DFT results

benzotriazole adsorbed on bare θ-TaN(0001), ending in Ta, 1.12 intact molecules per nm² / vdW-DF2 (remark: the surface is metastable, as it has a lower form) / shortest bond from adsorbate N to surface Ta: 2.12 Å
Cu substituting for Co at the coincidence interface of Si-terminated CoSi2(111) with Ti(0001), lowest-energy site, 1 solute atom per 0.86 nm², 7:12 coincidence of surface unit cells, 10.9° in-plane rotation, Ti strained by -2.2% and -2.2% / r2SCAN (remark: an idealized interface, with no sites tried inside the Ti; the partner has distorted; the host has moments that may be an artifact; the interface was relaxed in a higher electronic state) / shortest Cu-Si distance from the solute: 2.29 Å / shortest Cu-Ti distance from the solute: 2.65 Å / net atomic charge of the Cu solute (Bader): -0.78 e / atomic magnetic moment of the Cu solute, Hirshfeld partitioning: 0.01 μB / site volume of the Cu solute from Voronoi tessellation: 12.2 Å^3
aqueous reaction in which ethaneperoxoic acid oxidizes SiH₃-H at its Si–H bond, concerted oxidation with 3 additional explicit waters, etchant concentration 1 mol L⁻¹ / ωB97M-V/SMD//B3LYP-D4 (remark: this method missed its lab check; the change with temperature is unreliable) / ΔG‡(80 °C, largest rise from reactants or any earlier minimum): 145.4 kJ/mol / log10 of the reaction rate per bond in 1/s from the Eyring equation at 80 °C with 1 M etchant: -8.6
RuAl (space group Pm3̄m, no. 221), freestanding 1.9 nm thick membrane with (110) surface orientation, made, 9-atomic-layer slab, ordered N adsorption on the top side at a coverage of 7.9 × 10¹⁴ atoms/cm² / RPBE on rescaled r2SCAN geometries / Fermi-level DOS normalized per conductor atom: 0.966 states/(eV atom)